DFT results

## Al2NiCo (Cm, no. 8), constrained to the PtNiAl2 lattice
r2SCAN results
magnetization M: 0.32 Bohr magnetons per atom

## WVN2 (Pmm2, no. 25)
revTPSS results
remark: doubtful: it includes the strain energy of another functional's geometry
heat of formation: -0.75 eV atom⁻¹

## Rb2HfF4Cl2 (C2/m)
LDA results
calculated direct gap Eg,dir: 5.601 eV

## AlIr2Si (Fm-3m, no. 225)
rev-vdW-DF2 results
heat of formation: -0.46 eV atom⁻¹

## Ba2Ca3Ge (R-3m)
HSE06 results
Hill shear modulus: 6.40 GPa
VRH Young's modulus: 17.10 GPa
single-crystal elastic constant C11: 25.14 GPa
single-crystal elastic constant C12: 15.81 GPa
single-crystal elastic constant C13: 10.23 GPa
single-crystal elastic constant C33: 33.39 GPa

## ordered Sn1.5Ge1.5Pb (R3m, no. 160)
PET-OMAD-S (machine-learned potential) results
lowest zone-center optical phonon frequency (negative if imaginary): 24.51 1/cm

## rocksalt cadmium sulfide, -1% [111] uniaxial strain
HSE06 results
calculated band gap: 0.95 eV
experiment: unstrained CdS (P63mc): band gap 2.4 eV (bulk)

## CsNaGe2F6 (Pm)
N12 results
remark: doubtful
orientationally averaged effective hole mass (harmonic average): 2.511 mₑ

## SnZnAg2S2Se2 (Fmm2, no. 42)
HSE12 results
calculated direct gap Eg,dir: 1.224 eV
orientationally averaged effective hole mass (harmonic average): 0.351 mₑ

## TaHfWMo (F-43m), on the lattice of TaNbWMo
HSE06 results
DOS within ~0.2 eV of EF: 0.934 states/eV per atom
Fermi-surface average of vF: 6.630 10⁵ m/s

## distrontium cuprate (Sr2CuO3) (Immm, no. 71), -2% [001] uniaxial strain
PBEsol results
remark: without LO-TO splitting
top zone-centre optical mode: 525 1/cm

## Zr2Al (P-62m)
LDA results
DOS within ~0.2 eV of EF: 0.898 states/eV per atom